HISS predicts that interstitial H near the a-La2O3/a-SiO2 interface (5.5 Å into the amorphous La2O3 from interface 1, bonded to 1 La + 1 O at charge +2, bonded to 4 La at charge -1) (remark: one site in one model; a metastable level in HSE06; the glass itself may hold the carrier; includes a wider rearrangement of the stack; the H stays a proton, with its electrons on the stack's own atoms; not converged with the cell's size; its depth differs with its charge; the same calculation in HSE06 missed its lab check) has a defect level (+1/0) above EV of a-La2O3 of 5.07 eV.